First-principles data

V2NbCN2 (Pm) by PET-MAD-S 1.6 (machine-learned potential) → lowest optical phonon at the zone centre (negative if imaginary) 218.8 cm⁻¹
CsCl-type HfOs, under biaxial strain of -1% in the (111) plane by MACE-MPA-0 (machine-learned potential) → lowest optical phonon at the zone centre (negative if imaginary) 136.8 cm⁻¹
PtSn2Te8Zr (C2/m, monoclinic) by PET-OMAD-S (machine-learned potential) → lowest optical phonon at the zone centre (negative if imaginary) -76.57 cm⁻¹
CaPSY (P4/mmm, tetragonal) by SevenNet-0 (machine-learned potential) → lowest optical phonon at the zone centre (negative if imaginary) 111.9 cm⁻¹
PbSi14Sn (P-42m, tetragonal) by PBEsol → lowest optical phonon at the zone centre (negative if imaginary) 62.26 cm⁻¹
ferroelectric LiNbO3 (R3c) by PBEsol → lowest optical phonon at the zone centre (negative if imaginary) 148.5 cm⁻¹, mean electronic relative permittivity 5.483, long-wavelength refractive index (mean over directions) 2.341, birefringence (extraordinary less ordinary index) -0.036 [lab value: electronic permittivity 4.5 (single crystal, at 1060 nm, square of refractive index at 1.06 um), refractive index 2.286 (single crystal, n0), size of the birefringence 0.0919 (single crystal, at 600 nm)]
InO4ScZn (R3m, rhombohedral), under biaxial strain of +2% in the (0001) plane by PBEsol → lowest optical phonon at the zone centre (negative if imaginary) 80.09 cm⁻¹, mean electronic relative permittivity 4.740, long-wavelength refractive index (mean over directions) 2.177
K4SbVO6 (P3) by PBE → lowest optical phonon at the zone centre (negative if imaginary) -113.7 cm⁻¹
HfSi2Ta (Pmmm, orthorhombic) by MACE-MPA-0 (machine-learned potential) → lowest optical phonon at the zone centre (negative if imaginary) -92.19 cm⁻¹
antifluorite K2Te by WC → lowest optical phonon at the zone centre (negative if imaginary) 103.8 cm⁻¹
AlAs3Ga2 (P3m1, trigonal), (0001) biaxial strain, ε∥ = +3%, ε⊥ = 0 by PBEsol → lowest optical phonon at the zone centre (negative if imaginary) 55.65 cm⁻¹
ordered In0.5Ga0.5S0.5Se0.5 (R3m, rhombohedral) by MACE-MPA-0+D3(BJ) (machine-learned potential) → lowest optical phonon at the zone centre (negative if imaginary) 54.56 cm⁻¹
ordered WTe0.5Se1.5, 2D sheet by PBEsol → lowest optical phonon at the zone centre (negative if imaginary) 88.78 cm⁻¹
tetragonal O3PbTi (P4mm, tetragonal), under biaxial strain of -2% in the (001) plane by r2SCAN → lowest optical phonon at the zone centre (negative if imaginary) 101.9 cm⁻¹, mean electronic relative permittivity 5.795, long-wavelength refractive index (mean over directions) 2.407, birefringence (extraordinary less ordinary index) -0.040 [lab value: unstrained O3PbTi (P4mm): electronic permittivity 6.25; unstrained O3PbTi (tetragonal, P4mm): refractive index 2.75 (at 589 nm)]
Al3AsP2 (Imm2, orthorhombic), in the unit cell of Ga3P2As by PBEsol → lowest optical phonon at the zone centre (negative if imaginary) 104.0 cm⁻¹, mean electronic relative permittivity 8.661, long-wavelength refractive index (mean over directions) 2.943
CZr (P63mc, hexagonal), in the unit cell of SnC by PBEsol → lowest optical phonon at the zone centre (negative if imaginary) 68.33 cm⁻¹
NiPt3Si4 (Pm, monoclinic) by PET-OMat-S (machine-learned potential) → lowest optical phonon at the zone centre (negative if imaginary) 41.43 cm⁻¹
AlBiGaP (Pmm2, orthorhombic) by PET-MAD-S 1.6 (machine-learned potential) → lowest optical phonon at the zone centre (negative if imaginary) 69.26 cm⁻¹
AuPdSn8 (C222, orthorhombic) by PET-OMAD-S (machine-learned potential) → lowest optical phonon at the zone centre (negative if imaginary) 36.79 cm⁻¹
B6P5As (Cm) by PET-OMAD-S (machine-learned potential) → lowest optical phonon at the zone centre (negative if imaginary) 153.8 cm⁻¹
Ru2CoIrSi8 (R3m) by SevenNet-l3i5 (machine-learned potential) → lowest optical phonon at the zone centre (negative if imaginary) 59.46 cm⁻¹
GeO4Zr (P-4m2, tetragonal) by MACE-MPA-0 (machine-learned potential) → lowest optical phonon at the zone centre (negative if imaginary) -69.00 cm⁻¹
tetragonal CsO2, under biaxial strain of -3.6% in the (001) plane by LDA → lowest optical phonon at the zone centre (negative if imaginary) 177.2 cm⁻¹
MoCoAl (P31m) by MACE-MPA-0 (machine-learned potential) → lowest optical phonon at the zone centre (negative if imaginary) 67.79 cm⁻¹